RbVF4 (Cmmm) by r²SCAN+SOC => orbital contribution to the V magnetic moment with spins oriented along the c axis -0.045 μ_B, μ_orb of V (spins ∥ a) -0.033 μ_B